Simulation summary

1. fluorinated monoclinic ZrO2(-111), with 18.0 F per nm², etch step *ZrF5 + *O + HF(g) + HF(g) → *ZrF5-F + *O-H + HF(g) (HF splitting its H-F bond over ZrF5 and O, with a second HF as the proton's relay), in-plane cell area of 1.33 nm²: HSE06-D3(BJ)//r2SCAN+rVV10 (remark: not checked against measurements; other bonds change too; the product isn't quite the equation's; the surface is metastable, as it has a lower form) E(separated products) − E(separated reactants) 0.21 eV, energy change on forming the adsorbed products from the separated reactants -0.22 eV, energy required to desorb the volatile reaction product 0.43 eV
2. EI fragmentation AcOH + e⁻ → [CH$_{3}$]⁺ + HOCO + 2e⁻ (gas phase), parent molecule: acetic acid: CCSD(T)//ωB97X-D3(BJ) 0 K thermochemical threshold energy 13.85 eV
3. *BH$_{2}$N(CH$_{3}$)$_{2}$ → *BHN(CH$_{3}$)$_{2}$ + *H over Mo(110): optB88-vdW//rev-vdW-DF2 (remark: the same calculation in rev-vdW-DF2 missed its lab check) activation energy (E$_{a}$) relative to the adsorbed reactant state 0.52 eV, TS energy vs. gas-phase reactant -1.88 eV
4. hydroxylated m-HfO$_{2}$($\bar{1}$11) with terminal and bridging OH coverages of 2.3 and 2.3 nm⁻², Ta atom (bonded to 5 Cl, and to O of the surface) of intact adsorbed TaCl5, θ = 0.76 nm⁻²: HSE06 ΔSCF on r2SCAN+rVV10 geometries (remark: not checked against measurements; a bond of the surface opens; less sure, as electrons probably drifted into a level that the hole pulls down; less sure for a transition metal in a compound) Ta 4f7/2 binding energy shift relative to Ta bonded to 5 Cl in gas-phase TaCl$_{5}$ -1.80 eV
5. diamond cubic Si, rhenium at an interstitial site, charge +1, atom: Si with 4 Si at 2.34 to 2.40 Å and 1 Re at 2.43 Å, 2.4 Å from the defect: PBEsol ΔSCF on r2SCAN geometries (remark: such values missed their lab check; one k-point can split like atoms by about 0.3 eV; the frozen core may make Si's shifts 10 to 20% too large) Si 2p BE shift vs. pristine crystal 0.60 eV
6. oxygen-vacancy–nitrogen complex near the interface of an amorphous Al$_{2}$O$_{3}$ film on amorphous In$_{3}$GaZn$_{2}$O$_{8}$, at a depth of 6.7 Å in amorphous In$_{3}$GaZn$_{2}$O$_{8}$ from interface 2: HISS (remark: one site in one model; a metastable level in HSE06; the glass itself may hold the carrier; includes a wider rearrangement of the stack; an unsure charge correction; the same calculation in HSE06 missed its lab check) thermodynamic charge-state transition energy (+4/+3) measured from the valence band top of amorphous In$_{3}$GaZn$_{2}$O$_{8}$ 2.27 eV
7. F on O's site in amorphous Ga-Zn oxide (Ga:Zn = 1:1), at an O site originally bonded to Ga at 1.80 Å, Zn at 1.85 Å, Zn at 1.96 Å, Fermi level at the conduction band minimum, against ½F2 and ½O2: HSE06 (relaxed in HSE06) (remark: a learned potential made the glass; not checked against measurements; one site in one model; includes a lasting rearrangement of the glass) defect formation energy, q = +1 -0.06 eV
8. elementary step CHNH* + * → CH* + NH* on Ni(111): rev-vdW-DF2 d$_{TS}$(C-N), breaking bond 1.82 angstrom, TS imaginary mode frequency with a frozen slab (absolute value) 559 cm^-1, net QTAIM charge on the adsorbate in the transition state -0.79 e, zero-point energy contribution to the forward activation barrier -0.07 eV
9. the aqueous equilibrium [Ni(H2O)6]²⁺ + I⁻ ⇌ [NiI(H2O)5]⁺ + H2O: PBE0-D3(BJ)/SMD//B3LYP-D4 with no outer waters (remark: the same calculation in ωB97M-V/SMD missed its lab check; the method's mean absolute error on like measurements is 8.8 log units) log10 of the stability constant at 25 °C 4.6
10. B4 ZnO, antimony on the zinc site: r2SCAN antimony Bader net charge at a total defect charge of +3 2.80 e, antimony Bader net charge at a total defect charge of +2 2.38 e, antimony Bader net charge at a total defect charge of +1 1.98 e
11. asymmetric 43.2° grain boundary (5 -8 4)/(-10 -2 1) (Σ35) in fcc Rh: PBEsol + Landauer transport (remark: the same calculation in r2SCAN missed its lab check) area-normalized resistance 0.437 fΩ m², average probability that an electron coming from the (5 $\bar{8}$ 4) grain is reflected 49.4 %, average probability that an electron coming from the ($\bar{1}$0 $\bar{2}$ 1) grain is reflected 51.3 %, area-normalized Landauer conductance 1.151 ×10¹⁵ S/m²
12. gaseous Rh(O)H⁺, cation of: hydridooxorhodium: ωB97M-V//ωB97X-D3(BJ) lowest-energy spin multiplicity 4
13. beta-Si$_{3}$N$_{4}$, missing silicon atom, q = -2, N site (3 × Si, 1.73 Å): r2SCAN atoms-in-molecules (AIM) charge of one nitrogen atom 1.2 Å from the defect's center -1.50 e, atoms-in-molecules (AIM) charge of one silicon atom 1.6 Å from the defect's center 3.06 e, atoms-in-molecules (AIM) charge of one silicon atom 2.0 Å from the defect's center 3.07 e, atoms-in-molecules (AIM) charge of one nitrogen atom 2.3 Å from the defect's center -2.27 e, q$_{Bader}$(N) averaged over 2 atoms 2.7 Å from the defect center -2.22 e, net Bader charge of one nitrogen atom located 2.8 Å from the center of the defect, for the lower-valued of 2 kinds of site there -2.29 e
14. amorphous InGaZnO_x (In/Ga/Zn molar ratio 4/2/3), In atom (neighbours O at 2.07, 2.09, 2.11 and 2.18 Å; nearest metal Zn at 3.25 Å; 2.33 Å from the defect) at an O vacancy (charge +1; the missing O was bonded to 1 In, 1 Ga and 1 Zn; nearest metals Ga at 1.7 Å, In at 2.3 Å, Zn at 2.4 Å, In at 2.9 Å and Zn at 3.2 Å): r2SCAN (remark: not checked against measurements; a learned potential made the glass; it may ionize in a larger cell; this method's Ga and In couplings were 30 to 70% too small in two measured radicals; the isotropic part lacks core polarization; this form is never the stable one in HSE06) isotropic hyperfine interaction with the indium-115 nucleus 300 MHz, ¹¹⁵In HFCC (smallest-magnitude principal component) 287 MHz, second-strongest principal hyperfine coupling to the indium-115 nucleus 288 MHz, A$_{max}$(¹¹⁵In) (hyperfine principal value of largest magnitude) 326 MHz
15. C in Fd$\bar{3}$m, No. 227, substitutional magnesium impurity, in the q = -2 charge state: HSE06 (remark: from a small supercell, whose images affect the defect strongly) isotropic on-site force constant of Mg 33.9 eV/Å²
16. hydroxylated β-Ga2O3(010), with 5.8 terminal OH and 5.8 bridging OH per nm², band of the Ga-O stretch of OH bonded to Ga (the highest in wavenumber of 3 such; 4 modes per cell), 1.4 nm² cell: r2SCAN+rVV10 (remark: noisy force constants) longitudinal Cartesian force constant between the bonded atoms 17.9 eV/Å², portion of the band attributable to the stated motion 73 %